Task: estimate the PBEsol result for rhombohedral CdGaSbTe (R3m).
Answer: VRH shear modulus G 21.33 GPa, Young's modulus (Voigt–Reuss–Hill average) 55.31 GPa, elastic constant C11 75.54 GPa, elastic constant C12 29.26 GPa, elastic constant C13 27.24 GPa and elastic constant C33 90.12 GPa

Task: estimate the PBEsol result for rhombohedral ordered Cd0.5Zn0.5Se0.5Te0.5 (R3m).
Answer: VRH shear modulus G 19.58 GPa, Young's modulus (Voigt–Reuss–Hill average) 52.13 GPa, elastic constant C11 82.62 GPa, elastic constant C12 37.50 GPa and elastic constant C13 33.42 GPa

Q: What does SevenNet-0 (machine-learned potential) give for tetragonal BeAg2GeO4 (I-4)?
A: The VRH shear modulus G is 27.38 GPa, the Young's modulus (Voigt–Reuss–Hill average) is 75.87 GPa, the elastic constant C11 is 161.4 GPa, the elastic constant C12 is 96.60 GPa, the elastic constant C13 is 93.40 GPa and the elastic constant C33 is 120.5 GPa.

Task: estimate the PBEsol result for trigonal SrGeV2O8 (P-3).
Answer: VRH shear modulus G 30.24 GPa, Young's modulus (Voigt–Reuss–Hill average) 70.17 GPa, elastic constant C11 66.88 GPa, elastic constant C12 -8.87 GPa and elastic constant C13 34.69 GPa